Computed values

## rocksalt MgO with 2 Mg replaced by Zn in a supercell of 16 formula units, one quasi-random cell, stress-free, space group Fmmm
DD-PBE0 on r2SCAN+rVV10 geometries results
remark: not checked against measurements
calculated band gap: 7.1 eV